Calculated properties

Formula & Space group & Functional & Calculated smallest direct gap [eV] \\
\hline
Re$_{3}$GeAs$_{6}$ & R$\bar{3}$m & HSE06 & 1.22 \\
RbTlSn$_{2}$Se$_{6}$ & P1 & HSE06 & 1.88 \\
CdGe$_{2}$P$_{2}$ & P1 & HSE06 & 1.18 \\
RaCd$_{2}$I$_{4}$F$_{2}$ & R$\bar{3}$m & HSE06 & 3.57 \\